Calculated properties

## zircon-type TbAsO4(100) on rhombohedral KPrS2(0001)
r2SCAN+rVV10 results
work of interfacial separation: 0.21 J m⁻²
closest atomic contact across the interface: 2.78 Å
interfacial dipole: 0.83 eV

## antifluorite Rh2P(110) on orthorhombic Ag2SiO3(001)
r2SCAN+rVV10 results
remark: this method failed a lab check: work of separation
work of interfacial separation: 1.73 J m⁻²

## λ-LaBO3(011) on monoclinic ScAl3N4(010) [wurtzite (11-20)]
r2SCAN+rVV10 results
work of interfacial separation: 1.42 J m⁻²
closest atomic contact across the interface: 1.85 Å
interfacial dipole: -1.33 eV

## P4/mmm TaRu(111) on Fdd2 Au2O3(110)
r2SCAN+rVV10 results
remark: this method failed a lab check: work of separation
work of interfacial separation: 8.46 J m⁻²